First-principles data

Formula & Symmetry & Case & Functional & Net spin moment of the cell [μB] & Largest spin moment on one atom [μB] \\
\hline
tetragonal SrHfO$_{3}$ & I4/mcm & tantalum-for-hafnium substitution (Ta$_\text{Hf}$), 25% Ta & HLE17 & 0.992 & 0.582 \\